Simulation summary

crystal & symmetry & functional & calculated band gap by G0W0, before the exciton [eV] \\
\hline
NaGeSbO5 & C2/c & G0W0@r2SCAN, before the exciton & 5.00 \\
Ag$_2$Cs$_2$Te$_4$Zr & C222 & G0W0@r2SCAN, before the exciton & 2.39 \\
aluminium antimonate & Pbcn & G0W0@r2SCAN, before the exciton & 4.18 \\
InO$_6$Y$_3$ & R$\bar{3}$ & G0W0@r2SCAN, before the exciton & 5.71 \\